According to r2SCAN+D3(BJ), Ba2GaO3Br (P4/nmm) has a volume of 18.5 Å3/atom.
According to AM05, SrMgRh2N2 (P4/mmm, No. 123) has a density of states N(E) averaged over approximately E_F ± 0.2 eV of 0.465 states/eV per atom.
At the rVV10 level, Hf2Pt2Se7Te (P3m1) (at 8 GPa) shows a wavenumber of the lowest-lying optical phonon at the Brillouin zone centre (negative if imaginary) of 32.04 1/cm.
According to PBEsol, CuPSe (Pnma, No. 62) (remark: without LO-TO splitting) has a highest Γ-point phonon frequency of 410 1/cm.